First-principles data

We ran ωB97M-V//ωB97X-D3(BJ) on the gas-phase dissociation TiCp(NH2)3⁺ (rearranged) → Ti(NH2)3 + Cp⁺ (remark: not checked against measurements) and found that its dissociation energy at 0 K is 3.84 eV.
When the etch step (*Ge)2(*SiH)GeF + HF(g) + H2O(g) → (*Ge)(*SiH)GeF2 + *GeH + H2O(g) (HF breaking the Ge-Ge back bond, with H2O as the proton's relay) on Si0.5Ge0.5(100)-(2×1), with one H on each dimer atom (1.22 nm² cell) is calculated with transition-state theory on ωB97M-V//r2SCAN+rVV10 (remark: r2SCAN+rVV10 missed its lab check on barriers; one random arrangement of the alloy), the log10 of the rate constant of crossing the barrier in s⁻¹ (from the adsorbed state, 25 °C) is -17.3, the log10 of the rate constant of crossing the barrier in s⁻¹ (from the adsorbed state, 250 °C) is -4.9 and the log10 of the rate constant of crossing the barrier in s⁻¹ (from the adsorbed state, 600 °C) is 1.8.
When atomic O adsorbed on hydroxylated monoclinic ZrO2(-111), with 2.3 terminal OH, 2.3 bridging OH and 2.3 H2O per nm² (coverage 0.75 per nm²) is calculated with rev-vdW-DF2//r2SCAN+rVV10 (remark: not checked against measurements), the adsorption energy (negative if bound) is -2.87 eV and the adsorption energy (against half a free O2 molecule) is 0.21 eV.
We ran r2SCAN+rVV10 on the reaction AsH2* → AsH* + H* (decomposition of an adsorbed fragment; the group's H moves to a surface Si atom that is two bonds from its site, and its As atom bonds to a surface Si atom that is two bonds from its site) at the two atoms of one dimer (Si-AsH2 and Si-H) on otherwise bare Si(001)-(2×1) (2.36 nm² surface cell) (remark: a bare dimer is flat rather than buckled in some state) and found that its zero-point correction to the activation barrier is -0.10 eV.